Formula, Symmetry, Functional, Result
AlCrS3, Pnma, DFT (r2SCAN), average Al Bader charge 2.35 e; average Cr Bader charge 1.42 e; average S Bader charge -1.26 e
trigonal Sc3CNS, P-3m1, DFT (r2SCAN), bulk modulus under hydrostatic loading 147 GPa
trigonal Ga2HfF6, P-3m1, r2SCAN+rVV10, 4s-projected electron count per Ga site in the occupied bands 1.6; DOS-weighted average of E − E_VBM over occupied Ga 4s states -3.00 eV; 4p-projected electron count per Ga site in the occupied bands 0.7; DOS-weighted average of E − E_VBM over occupied Ga 4p states -4.08 eV; 5d-projected electron count per Hf site in the occupied bands 1.4; DOS-weighted average of E − E_VBM over occupied Hf 5d states -6.85 eV
orthorhombic Ba2NiSi3, Fmmm, DFT (r2SCAN), real part of the dielectric constant at a wavelength of 633 nm 3.7; imaginary part of the dielectric function at 633 nm 7.4